Q: What does EAM (force field) give for Fe4Co6Ni5Pd (space group P1, triclinic) (remark: doubtful: the cells may differ in a second way, such as a distortion that only some of them made, so their differences needn't come from the stated change)?
A: The mixing energy relative to Fe2Co3Ni3 and Fe2Co3Pd3 in the C2/m structure is 8.392 meV/atom.